Simulation summary

1. ordered BiSbS₁.₅Te₁.₅ in C2/m, #12, neutral S vacancy (VS) (6-fold site), calculated in a cell of 30 atoms: r2SCAN0 (remark: doubtful) calculated widest gap in the density of states around EF 0.829 eV, calculated highest occupied to lowest unoccupied eigenvalue gap 0.829 eV
2. (112̄0) intermetallic Ag₆Al surface in R3̄, #148, 7.6 Å thick film: r2SCAN+SOC vacuum work function 4.11 eV
3. Sn₃Si₄C₃ in P1, #1: HSE D(E) averaged from about 0.4 eV below to about 0.4 eV above EF 0.152 states/eV per atom
4. (110) CsCl-type LiTl surface, 21.7 Å thick film: rev-vdW-DF2 (remark: doubtful: it includes the strain energy of another functional's geometry) surface energy per unit area 0.54 J/m^2
5. Ti3S4Se2 in P3m1, Te substituting for Se (site 2 of 2), 1 in 8: vdW-DF-cx D(E) averaged from about 0.4 eV below to about 0.4 eV above EF 0.309 states/eV per atom
6. MnCo3Al4 in P4/mmm: SOGGA calculated bandgap 0.00 eV
7. VSiTe in P4/nmm, #129, Se on the Te site (Se(Te)), 1 out of 8: PBEsol+DMFT highest long-lived on-site d-electron moment in the paramagnetic (PM) phase 0.338 Bohr magnetons, largest unscreened (instantaneous) d-shell local moment 1.909 Bohr magnetons
8. (100) In₅N₂P₂Sb surface in I4̄m2, #119, 5.9 Å thick film: HSE vacuum work function 4.21 eV
9. intermetallic Y₂RhZn₆ in P3̄m1, #164: GGA-PBEsol D(E) averaged from about 0.2 eV below to about 0.2 eV above EF 0.591 states/eV per atom, Voigt–Reuss–Hill shear modulus 25.47 GPa, aggregate Young's modulus Y (VRH) 70.25 GPa, c11 142.1 GPa, c12 62.29 GPa, c13 82.80 GPa
10. tin tungsten oxide (SnWO₅) in C2, #5, Al on the Sn site (AlSn), 1 out of 4: optB86b-vdW total spin moment per cell 1 Bohr magnetons, maximum atom-resolved spin moment 0.547 Bohr magnetons
11. Heusler Co₂MnGa, Mg on the Mn site (MgMn), 1 out of 8: PBEsol+DMFT highest long-lived on-site d-electron moment in the paramagnetic (PM) phase 3.307 Bohr magnetons, largest unscreened (instantaneous) d-shell local moment 3.519 Bohr magnetons
12. rubidium thallium iodide (RbTlI₂) in R3m, #160, (112̄0) facet, 14.7 Å thick film: HSE IP 5.65 eV